Computed values

ωB97M-V//ωB97X-D3(BJ) predicts that the gas-phase dissociation Hf(OMe)4(NMe3)⁺ (in loosely held pieces) → Hf(OMe)4⁺ + NMe3 (remark: not checked against measurements) has a dissociation energy at 0 K of 2.17 eV.